DFT results

A 2D slab of GeO in P4/nmm, tetragonal (1L) was studied in GLLB-SC, where its m_e* equals 0.45 m_0.
Within revPBE, Mg3Cd2ZnO6 in C2/m is found to have a m_e* of 0.21 m_0.
Hf2GeSiO8 in I-4 was studied in PBEsol, where its m_e* equals 1.18 m_0.
Within PBEsol, YScSi3N4O3 in Cmm2 is found to have a m_e* of 1.05 m_0.
Within PBEsol, In2AlPAs2 in Imm2, orthorhombic is found to have a m_e* of 0.05 m_0.
Within r2SCAN, Ge4HfSn2SiO16 in P1, triclinic is found to have a m_e* of 0.57 m_0.
Within r2SCAN, Sn2GeSeTe2 in P3m1, trigonal is found to have a m_e* of 0.27 m_0.
Within LDA, a sheet of BiSb3Se2Te4 in Cm (1 layer) is found to have a m_e* of 0.10 m_0.